| Compound | Space group | Case | Method | Result |
|---|---|---|---|---|
| tristrontium aluminate | I4/mmm, tetragonal | temp. 300 K | r2SCAN | median mean free path of heat-carrying phonons 20 nm; median group velocity of heat-carrying phonons 3.7 km s⁻¹; τ_median of heat-conducting phonons 6.3 ps |
| Ba2MnO4 | I4/mmm | at 600 K | r2SCAN+U | κ-weighted median phonon group velocity for transport along the most conductive direction 2.1 km s⁻¹; median relaxation time of heat-carrying phonons along the highest-κ direction 2.4 ps |
| kesterite-type CZTS | - | inner-shell 2p3/2 electrons of Cu atoms | HSE06 | binding energy relative to the valence band maximum 929.45 eV |
| CuBSe2 | Pna21 | - | r2SCAN | Froehlich coupling parameter of the electron polaron 0.163; electron-polaron binding energy Eb 7.6 meV; effective mass of the electron polaron 0.56 m0; hole Fröhlich parameter αh 0.156; E_bind of the hole polaron 7.2 meV; polaronic hole mass 0.47 m0 |
| AgMnPdO4 | Imma | - | r2SCAN+U and HSE06 | static k value 12.8 |
| lanthanum oxyorthosilicate | C2/c, monoclinic | electrons in the conduction band | HSE06+SOC | Seebeck coefficient at 900 K and a carrier concentration of 1e+18 cm⁻³ -588 uV/K; Seebeck coefficient at 900 K and a carrier concentration of 1e+19 cm⁻³ -390 uV/K; Seebeck coefficient at 900 K and a carrier concentration of 1e+20 cm⁻³ -198 uV/K; Seebeck coefficient at 900 K and a carrier concentration of 1e+21 cm⁻³ -22 uV/K |
| BiGeF7 | P21, monoclinic | temp. 300 K | r2SCAN | lattice contribution to the thermal conductivity 1.1 W/(m K); monoisotopic lattice thermal conductivity 1.1 W/(m K); κL at 100 nm grain size 1.0 W/(m K); thermal diffusivity α (lattice only) 0.47 mm²/s; heat capacity at constant volume (Cv) 2.46 MJ/(m³ K); anharmonic phonon linewidth as a percentage of phonon frequency (weighted by heat capacity) 4.5 |
| orthorhombic ZnSiN2 | Pna21 | holes | HSE06+SOC | Seebeck coefficient at 900 K and a carrier concentration of 1e+18 cm⁻³ 815 uV/K; Seebeck coefficient at 900 K and a carrier concentration of 1e+19 cm⁻³ 617 uV/K; Seebeck coefficient at 900 K and a carrier concentration of 1e+20 cm⁻³ 419 uV/K; Seebeck coefficient at 900 K and a carrier concentration of 1e+21 cm⁻³ 224 uV/K |